r²SCAN run on orthorhombic Ti₄Ni₂P₃ (No. 38), fluorine in an interstitial position (Fᵢ) finished: binding energy of one added F atom = 1.06 eV, volume that one added F atom takes up = 12.3 Å³, change of the cell's net moment with one F atom added = 0.00 μB
r²SCAN run on DyPtBi (F-43m), interstitial F (remark: 4f moments left out) finished: binding energy of one added F atom = 3.48 eV, volume that one added F atom takes up = 4.0 Å³, change of the cell's net moment with one F atom added = 0.00 μB
r²SCAN run on tetragonal Sc₃Ge₂ (No. 127), fluorine in an interstitial position (Fᵢ) (remark: in a cell of 20 atoms) finished: binding energy of one added F atom = 5.16 eV, volume that one added F atom takes up = 2.5 Å³
r²SCAN run on hexagonal Ni₅Si₃ (No. 193), fluorine in an interstitial position (Fᵢ) finished: binding energy of one added F atom = 1.09 eV, volume that one added F atom takes up = 10.0 Å³, change of the cell's net moment with one F atom added = 0.00 μB
r²SCAN run on orthorhombic Gd₂TiO₅ (No. 62), fluorine in an interstitial position (Fᵢ) finished: binding energy of one added F atom = 1.37 eV, volume that one added F atom takes up = 1.5 Å³, change of the cell's net moment with one F atom added = 0.99 μB
r2SCAN+rVV10 run on Cu3AsTe4 (I-42m), interstitial F finished: binding energy of one added F atom = 2.01 eV, volume that one added F atom takes up = 4.2 Å³, change of the cell's net moment with one F atom added = 0.00 μB
revTPSS run on tetragonal Al₈Ge (No. 139), fluorine in an interstitial position (Fᵢ) finished: binding energy of one added F atom = 2.23 eV, volume that one added F atom takes up = 15.7 Å³, change of the cell's net moment with one F atom added = 0.00 μB
r²SCAN run on MnP-type NiSi (Pnma), interstitial F (remark: with the framework broken) finished: binding energy of one added F atom = -0.35 eV
r²SCAN run on tetragonal Sc₂CuGa₈ (No. 123), fluorine in an interstitial position (Fᵢ) finished: binding energy of one added F atom = 2.42 eV, volume that one added F atom takes up = 4.9 Å³, change of the cell's net moment with one F atom added = 0.00 μB
r²SCAN run on monoclinic Zr₈C₄O₃ (No. 12), fluorine in an interstitial position (Fᵢ) finished: binding energy of one added F atom = 3.53 eV, volume that one added F atom takes up = 3.6 Å³, change of the cell's net moment with one F atom added = 0.00 μB
LDA run on Ti5Si (R32), interstitial F finished: binding energy of one added F atom = 3.29 eV, volume that one added F atom takes up = 8.8 Å³, change of the cell's net moment with one F atom added = 0.00 μB
r2SCAN+rVV10 run on Cd4SeS3 (Pmn21), interstitial F (remark: may include the filling of a band) finished: binding energy of one added F atom = 1.61 eV
r²SCAN run on orthorhombic CaLu₂O₄ (No. 62), fluorine in an interstitial position (Fᵢ) (remark: may include the filling of a band) finished: binding energy of one added F atom = 1.23 eV
r²SCAN run on cubic Co₂MnSn (No. 225), fluorine in an interstitial position (Fᵢ) (remark: with a doubt in its output) finished: binding energy of one added F atom = -0.53 eV
revTPSS run on Mg2Pt6B (P4/mmm), interstitial F finished: binding energy of one added F atom = 1.50 eV, volume that one added F atom takes up = 8.3 Å³, change of the cell's net moment with one F atom added = 0.00 μB
r²SCAN run on ErNi2Al3 (P6/mmm), interstitial F (remark: 4f moments left out) finished: binding energy of one added F atom = 4.09 eV, volume that one added F atom takes up = 3.9 Å³, change of the cell's net moment with one F atom added = 0.00 μB